* wurtzite GaN (P63mc), F on N's site next to Mn on Ga's site, net spin 4 μB at charge +2 and 5 μB at charge +1: DFT-HSE06 (remark: such values missed their lab check) lattice relaxation energy in charge state +2, starting from the relaxed structure of charge state +1 0.69 eV, S (q = +2, from the q = +1 geometry) 15, ħΩ (charge +2, +2/+1 configuration coordinate) 42 meV, lattice relaxation energy in charge state +1, starting from the relaxed structure of charge state +2 0.80 eV, S (q = +1, from the q = +2 geometry) 17, ħΩ (charge +1, +2/+1 configuration coordinate) 42 meV
* aqueous cleavage of the Si-O bond of Si(OSiH3)2(O⁻)-OSiH3 (a cluster model of SiO2 in an alkali) by acid hydrolysis with H3O⁺, 3 added explicit waters, c(etchant) = 1 mol/L, along the associative path: ωB97M-V/SMD//B3LYP-D4 (remark: this method missed its lab check) Gibbs free energy of the reactant complex relative to the separated reactants at 25 °C -53.4 kJ/mol, free-energy difference at 25 °C (first intermediate, an adduct, minus separated reactants) -16.4 kJ/mol, Gibbs free energy change from the separated reactants to the second intermediate, an adduct, at 25 °C 12.7 kJ/mol, relative free energy ΔG of the adduct INT3 at 25 °C with the separated reactants as reference -0.2 kJ/mol, free energy of the Si–O bond-breaking transition state TS4 relative to the isolated reactants at 25 °C 2.4 kJ/mol, Gibbs free energy of the product complex relative to the separated reactants at 25 °C -44.8 kJ/mol